DFT results

Compound, Symmetry, System, Functional, Result
GeSi12C3, P1, "neutral Si vacancy (site 4 of 12), 32-atom cell, from the pure elements", MACE-MPA-0 (machine-learned potential), defect formation energy 0.3 eV
SnB₂TiO₆, "R3̄, rhombohedral", "Bi_Ti defect, on 1 of 4 sublattice sites", BEEF-vdW, net spin magnetic moment per cell 0.999 Bohr magnetons; largest local spin magnetic moment μ_spin 0.366 Bohr magnetons
VRuCoGa, P4mm, "neutral Ru vacancy, 32-atom cell, from the pure elements", r²SCAN, defect formation energy 2.0 eV
NbMoSn₄, "I4/mcm, tetragonal", -, SevenNet-l3i5 (machine-learned potential), elastic tensor component C44 12.14 GPa; ν (Hill average) 0.384